DFT results

- PbSnGe₃Si [Cm, #8]: SevenNet-l3i5 (machine-learned potential) modulus of rigidity (Hill average) 18.31 GPa, modulus of elasticity (Hill average) 49.59 GPa, highest Γ-point phonon frequency of the simulation cell 330.2 cm-1, mixing energy relative to SnGe₄Si and SnPb₄Si in the Cm structure 50.21 meV/atom, ν (Hill average) 0.355, longitudinal sound speed in the polycrystalline material 3.785 km s⁻¹
- SnSi₆C₇ [R3, #146]: PET-OMat-S (machine-learned potential) modulus of rigidity (Hill average) 161.5 GPa, modulus of elasticity (Hill average) 378.2 GPa, elastic stiffness constant C11 432.2 GPa, elastic stiffness constant C12 85.13 GPa, elastic stiffness constant C13 54.34 GPa, elastic stiffness constant C33 471.7 GPa
- Al₃Ni₂V [P4/mmm, #123]: MACE-MPA-0 (machine-learned potential) modulus of rigidity (Hill average) 61.55 GPa, modulus of elasticity (Hill average) 162.0 GPa, elastic stiffness constant C11 211.1 GPa, elastic stiffness constant C12 111.2 GPa, elastic stiffness constant C13 131.6 GPa, elastic stiffness constant C33 157.6 GPa
- Ge₂Bi₂S₂Te₃ [R3m, #160]: rVV10 modulus of rigidity (Hill average) 15.20 GPa, modulus of elasticity (Hill average) 39.71 GPa, elastic stiffness constant C11 63.05 GPa, elastic stiffness constant C12 29.96 GPa
- BiCoS₂ [C2/m, #12]: PET-OMat-S (machine-learned potential) modulus of rigidity (Hill average) 21.65 GPa, modulus of elasticity (Hill average) 59.82 GPa, ν (Hill average) 0.382, longitudinal sound speed in the polycrystalline material 4.069 km s⁻¹, transverse sound velocity v_t of the polycrystalline aggregate 1.780 km s⁻¹, Debye temperature from elastic constants 219.8 K
- AgPd₂Mg₇ [P3m1, #156]: MACE-MPA-0 (machine-learned potential) modulus of rigidity (Hill average) 19.04 GPa, modulus of elasticity (Hill average) 50.29 GPa, elastic stiffness constant C11 77.80 GPa, elastic stiffness constant C12 43.84 GPa, elastic stiffness constant C13 27.21 GPa, elastic stiffness constant C33 72.12 GPa
- Sn₂Sr₃Ba₃O₂ [R3̄m, #166]: DFT (PBEsol) modulus of rigidity (Hill average) 33.21 GPa, modulus of elasticity (Hill average) 79.87 GPa, elastic stiffness constant C11 89.78 GPa, elastic stiffness constant C12 22.33 GPa, elastic stiffness constant C13 22.12 GPa, elastic stiffness constant C33 90.20 GPa
- Ga₂Pd₃Mg₃ [Cmcm, #63]: MACE-MPA-0 (machine-learned potential) modulus of rigidity (Hill average) 18.46 GPa, modulus of elasticity (Hill average) 51.24 GPa, ν (Hill average) 0.388, longitudinal sound speed in the polycrystalline material 4.003 km s⁻¹, transverse sound velocity v_t of the polycrystalline aggregate 1.711 km s⁻¹, Debye temperature from elastic constants 221.8 K
- Zn₂Ir₂B [P4/mbm, #127]: PET-OMat-S (machine-learned potential) modulus of rigidity (Hill average) 66.68 GPa, modulus of elasticity (Hill average) 178.9 GPa, elastic stiffness constant C11 315.9 GPa, elastic stiffness constant C12 202.6 GPa, elastic stiffness constant C13 108.2 GPa, elastic stiffness constant C33 261.9 GPa
- Ga₄BaO₇ [Pmn2₁, #31]: MACE-MPA-0 (machine-learned potential) modulus of rigidity (Hill average) 27.93 GPa, modulus of elasticity (Hill average) 61.83 GPa, ν (Hill average) 0.107
- Ni₅CuAg₂Ru₄ [Cm, #8]: PET-OMat-S (machine-learned potential) modulus of rigidity (Hill average) 52.75 GPa, modulus of elasticity (Hill average) 143.8 GPa, highest Γ-point phonon frequency of the simulation cell 282.6 cm-1, mixing energy relative to Ru₂AgCu₃ and Ru₂AgNi₃ in the Amm2 structure 8.548 meV/atom, ν (Hill average) 0.363, longitudinal sound speed in the polycrystalline material 4.901 km s⁻¹
- AgCsO [I4/mmm, #139]: MACE-MPA-0 (machine-learned potential) modulus of rigidity (Hill average) 5.34 GPa, modulus of elasticity (Hill average) 14.80 GPa, elastic stiffness constant C11 30.65 GPa, elastic stiffness constant C12 14.93 GPa, elastic stiffness constant C13 15.54 GPa, elastic stiffness constant C33 43.57 GPa